Simulation summary

compound, space group, case, theory, remark, result
titanium diboride, "P6/mmm, No. 191", "(10-10)-oriented surface, AlB2 structure type, 15.7 Å relaxed slab, surface cell 1×1, cleavage spacing 0.87 Å, B/Ti terminated faces, at the Ti-terminated surface the B atom lying 1.62 Å below the outermost atom", r²SCAN, r2SCAN probably overstates the clean faces' magnetism, vertical shift from the bulk lattice site (positive towards the vacuum) 0.01 Å; magnitude of the lateral shift from the unrelaxed bulk position 0.00 Å; q_Bader -0.84 e; minimum B-B distance 1.761 Å
dimolybdenum carbide, "Pbcn, No. 60", "(010)-oriented surface, ζ-Fe2N-type structure, axes a < c < b, 18.2 Å slab, relaxed in the 1×1 cell, cut between atomic planes 1.54 Å apart, with Mo and C outermost on both sides, for the Mo atom 0.30 Å below the outermost atom", r²SCAN, r2SCAN probably overstates the clean faces' magnetism, vertical shift from the bulk lattice site (positive towards the vacuum) -0.24 Å; magnitude of the lateral shift from the unrelaxed bulk position 0.17 Å; q_Bader 0.62 e; shortest Mo-C interatomic distance 2.031 Å